Simulation summary

With r2SCAN+U, we obtain for Bi4Ni3O16Zn3 (P2_1/c, monoclinic) a volume of 12.5 Å³/atom. With r2SCAN meta-GGA, we obtain for Rh3Ge5 (P21/c) a mass density of 8.56 g cm⁻³, a signed distance to the hull of all other phases (positive above) of 59 meV atom⁻¹ and an E_coh per atom of 4.82 eV per atom. With r2SCAN meta-GGA, we obtain for HfN2Zr3 (Amm2, orthorhombic) a mass density of 8.33 g cm⁻³, a signed distance to the hull of all other phases (positive above) of 3 meV atom⁻¹, an E_coh per atom of 6.87 eV per atom and a N(EF) of 0.42 per eV per atom. Calculations on Al6Fe (Cmcm, orthorhombic) with r2SCAN meta-GGA yield a resistivity ρ at 300 K of 40.9 micro-ohm cm. Calculations on InS3Sb (Pnma, orthorhombic) with HSE06 hybrid DFT yield a calculated energy gap of 2.13 eV. With phonons alone in PBEsol, with the spins held in order, at 300 K, we obtain for Co6FeMn (Amm2, orthorhombic) a mean free path of conduction electrons at room temperature limited by lattice vibrations alone of 26.9 nm and a phonon contribution to the electrical resistivity at room temperature of 7.63 micro-ohm cm. Calculations on Ca2BeSi2O7 (P-421m) with HSE06 hybrid DFT yield a calculated energy gap of 6.89 eV. Calculations on BaIMnO2 (Cmcm, orthorhombic) with r2SCAN+U yield a calculated energy gap of 2.82 eV. Calculations on BiCsHg3 (101) (Cmcm, orthorhombic) with r2SCAN+rVV10 yield a surface energy γ of 0.39 J m⁻². Calculations on isoferroplatinum (FePt3) with r2SCAN+DMFT at 600 K with a fixed double counting, paramagnetic, with an assumed rate for phonons (remark: with mostly assumed scattering) yield a DMFT resistivity at 600 K of 44 micro-ohm cm and a DFT+DMFT thermopower S(600 K) of 13.8 μV/K. Calculations on MnP-type CrP (gap: HSE06, wavelength: 193, period: 100, width: 30, height: 150) with r2SCAN, with independent particles yield a Re(ñ) of the film at 193 nm of 2.51 and an extinction coefficient k of the film at 193 nm of 2.89. With r2SCAN+rVV10, we obtain for AsIn4P3 (I-42m, tetragonal) a total magnetic moment per atom of 0.00 μB/atom.